## a single Ru adatom on Cu(111) with Sn in a quarter of its top layer
RPBE results
remark: the same calculation in r2SCAN+rVV10 missed its lab check on metal adatoms; functionals disagree on its spin; the added element's arrangement is assumed
energy of adsorption from the free atom (negative for stable adsorption): -3.299 eV

## one Mo adatom on strained Ru(0001) (ε<sub>xx</sub> = ε<sub>yy</sub> = +1.5%)
PBEsol results
remark: the same calculation in r2SCAN+rVV10 missed its lab check on metal adatoms
energy of adsorption from the free atom (negative for stable adsorption): -6.230 eV